Y7Pd2Se2 in Imm2 was studied in HSE12s, where its DOS near E_F (about ±0.4 eV) equals 0.717 states/eV per atom.

Within hybrid DFT (HSE06), the (1 1 0) face of monoclinic YAu₃Ga₂ in #12 (8.5 Å film) is found to have a DOS near E_F (about ±0.2 eV) of 0.358 states/eV per atom.

Within WC, Ge substituting for Al in InAlO2 in R-3m (1 in 7) (remark: doubtful: it includes the strain energy of another functional's geometry) is found to have a substitution energy E_sub of 4.07 eV.

Within HSE06+D3(BJ), a 2D form of monoclinic HfZrSe₂Te₂ in #6 (4 layers) is found to have a calculated E_g (direct) of 0.341 eV.